First-principles data

m-zirconium dioxide, F-Cl pair (F<sub>O</sub>–Cl<sub>O</sub>), charge -1, spin 1/2, on the O site with 3 Zr at a mean 2.09 Å and the O site with 3 Zr at a mean 2.09 Å, about C1 symmetry, nucleus: Zr with 7 O at 2.06 to 2.29 Å, 3.26 Å from the atom with the most spin | DD-PBE0 on HSE06 geometries (remark: hardly checked against measurements for such a metal; this charge is never the stable one; much of the isotropic part may be the PAW potential's error; the isotropic part is numerically unsure by about 3 MHz; the orbital term is left out, and may be large; the isotropic part lacks core polarization) | isotropic component of the ⁹¹Zr hyperfine tensor: 17.8 MHz